Simulation summary

DFT (r2SCAN) gives open-framework silicon (Si24) (calculated at 600 K) a κL of 30 W m-1 K-1, an isotopically pure lattice thermal conductivity of 30 W m-1 K-1, a polycrystalline lattice thermal conductivity (100 nm grain size) of 13 W m-1 K-1, a lattice thermal diffusivity of 16 mm²/s, a heat capacity at constant volume (Cv) of 1.88 MJ/(m³ K) and a mode-heat-capacity-weighted average anharmonic linewidth as a percentage of frequency of 0.76.
DFT (r2SCAN) predicts that ordered CuGa0.5Al0.5Se2 (I-42m) (calculated at 600 K) has a κL of 3.1 W m-1 K-1, an isotopically pure lattice thermal conductivity of 3.1 W m-1 K-1, a polycrystalline lattice thermal conductivity (100 nm grain size) of 1.8 W m-1 K-1, a lattice thermal diffusivity of 1.7 mm²/s, a heat capacity at constant volume (Cv) of 1.88 MJ/(m³ K) and a mode-heat-capacity-weighted average anharmonic linewidth as a percentage of frequency of 4.4.